CaAu5In (space group No. 119) / r2SCAN / colour CIELAB (L*) 86 / colour CIELAB (a*) -2 / colour CIELAB (b*) 9 / colour CIELAB (C*) 10
Ir4CuB3 (space group No. 47) / r2SCAN / permittivity at 633 nm (ε1) 5.7 / permittivity at 633 nm (ε2) 15
La2YIr9 (space group No. 166) / r2SCAN / reflectance (450 nm) 59 % / reflectance (550 nm) 59 % / reflectance (633 nm) 63 % / reflectance (650 nm) 64 %
Remeika phase La3Ir4Sn13 / r2SCAN / states at Fermi level with spin-orbit coupling 0.35 per eV per atom